Computed values

At the B3LYP-D4/C-PCM with no outer waters level, [WF5(OH)]- in aqueous media (octahedral, doublet) shows a highest harmonic frequency of 3721 cm-1.

At the B3LYP-D4/C-PCM with no outer waters level, [Co(C3H4N2)3(H2O)3]2+ (solvent: water) (octahedral, quartet, ligand bound by 3 ring N, protonated at ring N ×3; ligand, in any protonation state: imidazole) shows a highest harmonic frequency of 3837 cm-1.

At the B3LYP-D4/C-PCM with no outer waters level, aqueous [Au(C2H7NO)(OH)] (linear, singlet, ligand bound by 1 amine N, protonated at alcohol O; ligand, in any protonation state: ethanolamine) shows a highest harmonic frequency of 3800 cm-1.

At the B3LYP-D4/C-PCM with no outer waters level, aqueous [Ir(C2H3N3)(OH)(H2O)4]²⁺ (octahedral, singlet, ligand bound by 1 ring N, protonated at ring N; ligand, in any protonation state: 1,2,4-triazole) shows a highest harmonic frequency of 3785 cm-1.